Calculated properties

formula & symmetry & method & remark & ΔE$_f$ [eV per atom] \\
\hline
AgCuIn$_2$S$_4$ & I-42m & vdW-DF3-opt2 & doubtful: it includes the strain energy of another functional's geometry & -0.53 \\